Compound; Symmetry; System; Theory; Remark; Work function [eV]
TaNb2Mo3; Amm2; (110) surface, 7.8 Å film; r2SCAN+SOC; -; 3.85
tetragonal BaPt2Zn2; #139; (100) surface plane, 6.5 Å film; HSE12s; doubtful; 3.53
cubic MgPtPdAl; #216; (110) surface plane, 4.4 Å film; r2SCAN; -; 4.21
tetragonal MoRu4Al3; #139; (100) surface plane, 10.6 Å film; r2SCAN; -; 4.88